Simulation summary

substitutional Rh on one Si site 0.4 Å below the Si-terminated TaSi$_2$(10$\bar{1}$2) surface / rev-vdW-DF2 (remark: this method missed its lab check on pure metals) / E$_{sub}$ (Rh replacing Si, solid Rh and Si as references) 0.76 eV / impurity segregation energy, E(this site) − E(same site type 4.2 Å deep) -0.38 eV
bromine replacing one silicon atom in the outermost layer of the (210) surface of TiSi terminated by silicon and titanium, axes b < c < a, Br relaxes off the site / r2SCAN+rVV10 on rescaled rev-vdW-DF2 geometries (remark: the same calculation in rev-vdW-DF2 missed its lab check on pure metals) / substitution energy of Br for Si (Br referenced to gas-phase HBr minus ½ H$_2$, Si to solid Si) -0.56 eV / impurity segregation energy, E(this site) − E(same site type 5.0 Å deep) -3.83 eV
Ir in place of one Si atom 0.3 Å below the Si-terminated C49-TiSi2(021) surface, axes a < c < b / r2SCAN+rVV10 on rescaled rev-vdW-DF2 geometries (remark: the same calculation in rev-vdW-DF2 missed its lab check on pure metals; the real surface would probably be partly covered by its own adatoms) / E$_{sub}$ (Ir replacing Si, solid Ir and Si as references) 0.14 eV / impurity segregation energy, E(this site) − E(same site type 5.1 Å deep) 0.00 eV
H_Ni defect 1.4 Å beneath the Al-terminated (100) surface of NiAl, H sits at the side of the vacancy, whose formation is included / rev-vdW-DF2 (remark: this method missed its lab check on pure metals; the clean slab may be magnetic; metastable, as the impurity lies lower away from the site) / E$_{sub}$(H_Ni), references ½ H$_2$ gas and FM solid Ni 1.29 eV
one Zr atom replacing an N atom in the topmost plane of the TiN(100) surface, Zr relaxes off the site / rev-vdW-DF2 (remark: this method missed its lab check on pure metals; metastable, as the impurity lies lower away from the site) / ΔE$_{sub}$ for Zr replacing N, bulk Zr and gas-phase NH$_3$ − 3/2 H$_2$ references 4.93 eV / impurity segregation energy, E(this site) − E(same site type 4.3 Å deep) -6.17 eV